Computed values

Q: What does WC give for Ti₃TaSi₄ (#47) (biaxially strained by +2.4% in the (100) plane)?
A: The average DOS within approximately ±0.2 eV of the Fermi level is 0.601 states/eV per atom.

Q: What does r²SCAN give for B2 HgLa?
A: The average DOS within approximately ±0.2 eV of the Fermi level is 1.351 states/eV per atom and the Fermi-surface average of vF is 3.238 10⁵ m/s.